Computed values

compound; case; functional; remark; net W growth per cycle (100 °C) [atoms/nm²]; net W growth per cycle (200 °C) [atoms/nm²]
three-reactant thermal ALD of tungsten on the W(110) facet, with a W(C6H6)2 dose, then an O2 dose, then a H2 dose; doses: 10 Pa for 2 s then 100 Pa for 10 s then 100 Pa for 10 s, with 5 s purges; a mean-field microkinetic model on optB88-vdW//rev-vdW-DF2 (worse than guessing on published processes); "this model missed its lab check; the model has no sink for the precursor's carbon, so any that stays limits growth; saturation is unsure, as dense layers rebuild the surface; no growth of W, with solid W17O47 favoured; that may be false, as this functional puts deposition too far uphill; the lack of growth may be false, as a ligand can't leave in the model"; 0.00; 0.00